Computed values

Calculations on a (010)-oriented orthorhombic Cu2CdSnSe2S2 surface in Fmm2 (top layer CdSnSe2, then S, from the bulk band edges) with r2SCAN yield an ionisation energy of 5.29 eV. Calculations on a (10-14)-oriented rhombohedral perovskite LaCuO3 surface (top layer O, then LaCuO) with r2SCAN yield an E_surf of 1.23 J/m2. Calculations on a dilute oxygen atom occupying a boron lattice site in CrB-type tantalum monoboride with r2SCAN yield an E_sol at the solubility limit of 3.15 eV and a volume change of 2.8 Å³ per solute atom. With r2SCAN, we obtain for a (001)-oriented tetragonal Ti5In2Sn surface in I4/mmm (top layer 2 In, then 2 Ti and, on the other side, top layer 2 Ti, then TiSn) an average surface energy of 1.80 J/m2 and an average tensile surface stress (τ_11 + τ_22)/2 of 1.3 N/m. With r2SCAN with HSE06 band edges, we obtain for the nitrogen self-interstitial in tetragonal magnesium germanium nitride in I-42d an E_ZPL (electron capture, initial charge 0) of 1.12 eV, a d_FC (electron capture, initial charge state 0) of 0.65 eV, a ⟨ħω⟩ (e⁻ capture, initial q = 0) of 92 meV, a lower bound on the electron–phonon coupling strength (Huang–Rhys S) for electron capture at defect charge 0 of 7.1 and a classical barrier for nonradiative electron capture in the 0 charge state of 0.08 eV. Calculations on C on N's site next to Ge on Si's site in β-Si3N4 in P63/m with HSE06 (remark: some electrons of C_N–Ge_Si(-3) may be the host's own; shallow levels aren't counted) yield a lowest charge at which the defect is stable of -3 e. Calculations on B vacancy in Ba6SrZr(BO3)6 in R-3 with r2SCAN with HSE06 band edges (remark: further charges may be stable) yield a trap level E_t − E_v (2+/+) of 0.63 eV, a trap depth E_c − E_t (2+/+) of 5.24 eV, a trap level E_t − E_v (+/0) of 1.45 eV, a trap depth E_c − E_t (+/0) of 4.43 eV, a trap level E_t − E_v (0/−) of 2.32 eV and a trap depth E_c − E_t (0/−) of 3.55 eV. Calculations on a lithium atom occupying a zinc lattice site in ilmenite-type zinc metastannate in R-3 with r2SCAN with HSE06 band edges (remark: further charges may be stable) yield a spectral width of the emission at T = 300 K (e⁻ capture, initial q = 0) of 0.62 eV. Calculations on a (11-20)-oriented rhombohedral Cu3TeS3Cl surface in R3m (top layer a half layer of S, then Cu) with r2SCAN yield an average surface stress (f_xx + f_yy)/2 (positive in tension) of -0.3 N/m. With r2SCAN+rVV10 with HSE06 band edges, we obtain for a sulfur-on-mercury antisite in orthorhombic Hg3CdS4 in Pmn2_1 (site 4b at 0.25 0.33 0.5, in the growth that favours it most) (remark: further charges may be stable) a formation energy (charge +2, Fermi level at VBM) of 0.69 eV, a formation energy (charge +1, Fermi level at VBM) of 0.99 eV and a formation energy (charge 0, Fermi level at VBM) of 1.55 eV. Calculations on a phosphorus-on-aluminum antisite in orthorhombic GaAl4P5 in Imm2 (site 4d at 0 0.4 0) with r2SCAN with HSE06 band edges yield a trap level E_t − E_v (2+/+) of 1.27 eV, a trap depth E_c − E_t (2+/+) of 1.00 eV, a trap level E_t − E_v (+/0) of 1.55 eV, a trap depth E_c − E_t (+/0) of 0.72 eV, a trap level E_t − E_v (0/−) of 2.24 eV and a trap depth E_c − E_t (0/−) of 0.04 eV. Calculations on a silicon atom occupying a phosphorus lattice site in monoclinic Sr5P8 in C2/m (site 4i at 0.45 0 0.34) with r2SCAN+rVV10 with HSE06 band edges (remark: further charges may be stable) yield a trap level E_t − E_v (+/−) of 0.24 eV and a trap depth E_c − E_t (+/−) of 1.63 eV. With HSE06, we obtain for rhombohedral CaBi2O4 in R-3m a calculated monolayer bandgap E_g of 3.91 eV. With r2SCAN+rVV10, we obtain for a (101)-oriented orthorhombic bismuth selenide surface in Pnma (top layer Se, then Se, from the bulk band edges) an electron affinity (EA) of 4.69 eV. With r2SCAN with HSE06 band edges, we obtain for an arsenic atom occupying a tellurium lattice site in cubic IrSbTe in P2_13 (in the growth that favours it most) a formation energy (charge 0, Fermi level at VBM) of 1.21 eV and a formation energy (charge -1, Fermi level at VBM) of 1.21 eV. With r2SCAN, we obtain for cubic BaVO3 in Pm-3m a distance between the nearest vanadium and oxygen atoms of 1.97 angstrom and a distance between the nearest barium and oxygen atoms of 2.78 angstrom. Calculations on a small electron polaron in tetragonal AgCuAl2Te4 in I-4 with r2SCAN+rVV10 (remark: no self-trapped carrier was found) yield a polaron binding energy of 0.00 eV. With HSE06, we obtain for a (10-10)-oriented trigonal KNaTeO3·3H2O surface in P31c (top layer 2 O, then H, from the bulk band edges) an electron affinity (EA) of 0.39 eV. With r2SCAN+rVV10 with HSE06 band edges, we obtain for Pr vacancy in PrOBr in P4/nmm an E_ZPL (electron capture, initial charge -2) of 3.69 eV, a d_FC (electron capture, initial charge state -2) of 1.05 eV, a ⟨ħω⟩ (e⁻ capture, initial q = -2) of 30 meV, a lower bound on the electron–phonon coupling strength (Huang–Rhys S) for electron capture at defect charge -2 of 35.4, a classical barrier for nonradiative electron capture in the -2 charge state of 1.67 eV and an emission peak energy for radiative electron capture in charge state -2 of 2.64 eV. Calculations on a neutral palladium-site vacancy in Heusler ScPd2Sn (Pd-rich) with r2SCAN yield a ΔE_f of 1.01 eV. Calculations on tetragonal Mg5TeSe4 in I-4m2 with r2SCAN+rVV10 yield an E_f of -1.35 eV atom⁻¹. With HSE06, we obtain for the (10-10) surface of SrIrTeO6 in P312 (ending in SrO2 over Ir, from the bulk band edges) an electron affinity (EA) of 2.86 eV. Calculations on the (100) surface of ErPdP in Pnma (ending in Er over Pd) with r2SCAN yield an out-of-plane displacement of outer erbium atoms (positive away from the slab centre) of -0.20 angstrom. Calculations on a (001)-oriented tetragonal MgCd4Te5 surface in I-4m2 (top layer a half layer of Cd, then Te and Mg, from the bulk band edges) with r2SCAN+rVV10 yield an ionisation energy of 5.53 eV.